Calculated properties

1. cubic NbWMo$_2$ (F$\bar{4}$3m): r2SCAN mean Bader charge (Nb) 0.70 e, mean Bader charge (W) -0.53 e, mean Bader charge (Mo) -0.09 e
2. tetragonal La$_5$CuZn$_4$ (P4/mmm): r2SCAN nearest neighbours (La–Cu) 3.19 Å, nearest neighbours (La–Zn) 3.23 Å
3. monoclinic Ag$_2$SnTe$_2$ (C2/c): r2SCAN+rVV10 band centre from the valence band top (filled shells, Te 5s) -11.43 eV, electrons per atom (filled shells, Te 5p) 4.5, band centre from the valence band top (filled shells, Te 5p) -2.79 eV
4. tetragonal YScPd$_2$ (P4/mmm): r2SCAN calculated band gap 0.00 eV
5. La2PtAu3Sn4 (P-4m2): r2SCAN width of hyperbolic range 0.00 eV, mean interband ε2 from 800 to 2500 nm 29
6. tetragonal Hf$_2$CrPt$_9$ (P4/mmm): r2SCAN formation energy -0.87 eV per atom
7. monoclinic Pb$_2$CdNpO$_6$ (P2$_1$/c): r2SCAN magnetic moment 0.00 μB per atom
8. tetragonal SrCa$_2$Ti$_2$O$_7$ (I4/mmm): r2SCAN with spin–orbit coupling valence spin splitting 0.00 meV, valence spin splitting coefficient α 0.00 eV Å, conduction spin splitting 0.00 meV, conduction spin splitting coefficient α 0.00 eV Å